Task: estimate the DD-PBE0 result for an interstitial O2 molecule in amorphous InGaZnO4 (cooled at 3 K/ps) (at a site beside a void where it rests at charge 0 as a triplet O2 molecule, with O bonded to no metal, and O bonded to no metal) (remark: a learned potential made the glass; not checked against measurements, and a related check on crystals missed; one site in one model).
Answer: effective electron correlation energy (U) -0.35 eV

Task: estimate the transition-state theory on r²SCAN+rVV10 result for the reaction MoOCl4 → MoOCl2* + Cl* + Cl* (in which further bonds part too, opening one of the surface's Si-O bonds) on dried amorphous SiO2 with 1.4 × 10¹⁴ free OH/cm² and strained, exposed surface Si (1.45 nm² cell, gas at 10 Pa) (remark: this method missed its lab check on sticking probabilities; a lower path may exist; one patch of a glass that a learned potential made; the slab has a lower form; with estimated vibrations).
Answer: log10(A / s⁻¹) for the reaction from the adsorbed state at 250 °C 13.0 and log10 of the surface reaction rate constant relative to the adsorbed state, k in s⁻¹, T = 250 °C 12.2